DFT results

At the EAM (force field) level, TaW3 in Immm (+2% biaxial strain in the (001) plane) (remark: without LO-TO splitting) shows a maximum zone-center phonon frequency (no LO-TO splitting) of 218 cm^-1.
At the rev-vdW-DF2 level, SrCaBi₃ in C2/c, no. 15 (remark: doubtful: it includes the strain energy of another functional's geometry) shows an alloy formation enthalpy from the Immm parent compounds Ca₂Bi₃ and Sr₂Bi₃ of 9.334 meV atom⁻¹.
At the PET-OMat-S (machine-learned potential) level, CrFe₄Co in F-43m, no. 216 shows a min. optical phonon freq. at Γ (imag. as negative) of 70.91 cm^-1.
At the DFT (r2SCAN) level, TaIr₅ in C2/m, no. 12 shows a DOS near E_F (about ±0.2 eV) of 0.811 states/eV per atom.
According to hybrid DFT (HSE06), Ga₂Al₂P₃Sb in R3m, no. 160 has a theoretical lowest direct band-gap energy E_dir of 0.815 eV.
According to RPA@r2SCAN, VCr3 in Fm-3m has a formation energy from the elements of -0.04 eV per atom.
At the DFT-LDA level, CuGe₂Sb₃ in Imm2, no. 44 shows a DOS near E_F (about ±0.2 eV) of 0.148 states/eV per atom.
At the hybrid DFT (HSE06) level, Zn₈SO₇ in P3m1, no. 156 shows a theoretical E_g of 2.24 eV.